Task: estimate the r2SCAN+rVV10 result for Sn3SbSe6 in #11.
Answer: bulk modulus B 32 GPa

Task: estimate the r2SCAN result for Sc2PtAu in #123.
Answer: bulk modulus B 132 GPa